rev-vdW-DF2 run on reaction cyclo[CCHCHCHCHCH]* → cyclo[CCCHCHCHCH]* + H* on Si-terminated TiSi(210) (axes b < c < a) (remark: this method missed its lab check) finished: E_TS − E_IS, with the adsorbed reactant as initial state = 0.97 eV
r2SCAN+rVV10//rev-vdW-DF2 run on Co(CH2CHCH)(CO)3 on the Co/Si-terminated CoSi(100) surface at an initial Si adatom coverage of 14.1 nm⁻², 1.56 nm² cell (remark: the same calculation in rev-vdW-DF2 missed its lab check on clean surfaces; the surface itself rearranges; an adsorbed state may be short-lived; the slab's lower magnetic state isn't used) finished: formation energy w.r.t. Co(s) + CH4(g) + H2O(g) + H2(g) = 9.24 eV, change in adsorption energy relative to the clean surface (positive = weaker binding) = 1.19 eV